Computed values

Calculations on a W-on-Mo substitution (next to 4 S and 2 Te) in a sheet of ordered MoS₁.₅Te₀.₅ (substituted fraction x = 1/12) with HSE06 (remark: doubtful) yield an ionization energy of 6.42 eV.
Calculations on the InGa₂N₂As(100) surface (space group Imm2) (film thickness 3.4 Å) with r2SCAN+SOC yield an ionization energy of 4.48 eV.
Calculations on the (010) surface of La4N2SSe2 (space group C2/m) (6.0 Å film) with GAM yield an ionization energy of 3.27 eV.
With HISS+SOC, we obtain for the BaSn₂O₃(110) surface (space group C2/c) (film thickness 10.0 Å) an ionization energy of 4.55 eV.
Calculations on the K₄BeP₂(11-20) surface (space group R-3m) (film thickness 13.8 Å) with PBEsol yield an ionization energy of 2.74 eV.
Calculations on the RbNaSe(100) surface (space group P4/nmm) (film thickness 9.6 Å) with r2SCAN yield an ionization energy of 3.68 eV.
With LDA, we obtain for a 2D form of SbSe₂ an ionization energy of 5.25 eV.
Calculations on the YSc₄AlN₆(100) surface (space group C2/m) (film thickness 9.5 Å) with LDA yield an ionization energy of 3.57 eV.